Computed values

Q: What does r²SCAN give for monoclinic BaMg3O6Sr2 (C2)?
A: The polycrystalline shear wave velocity is 3.137 km/s and the Debye characteristic temperature from elastic data is 415.5 K.

Q: What does r²SCAN give for orthorhombic Cu2Hf4LaN8Y (Amm2)?
A: The polycrystalline shear wave velocity is 3.531 km/s and the Debye characteristic temperature from elastic data is 505.1 K.

Task: estimate the GGA-PBEsol result for rhombohedral O6Pb2RuTa (R-3).
Answer: polycrystalline shear wave velocity 2.154 km/s and Debye characteristic temperature from elastic data 311.4 K

Q: What does GGA-PBEsol give for tetragonal Ge2MnNiY (I-4m2)?
A: The polycrystalline shear wave velocity is 2.720 km/s and the Debye characteristic temperature from elastic data is 357.4 K.